We ran rev-vdW-DF2 on CC(O)CC(CF3)O adsorbed on Al/Cu-terminated θ-CuAl2 (101) slab and found that its shortest bond from adsorbate C to surface Al is 1.99 Å, its shortest bond from adsorbate O to surface Al is 1.82 Å, its shortest bond from adsorbate C to surface Cu is 2.05 Å, its longest C-C bond length within the adsorbate is 1.53 Å, its longest C-O bond length within the adsorbate is 1.33 Å and its longest C-F bond length within the adsorbate is 1.36 Å.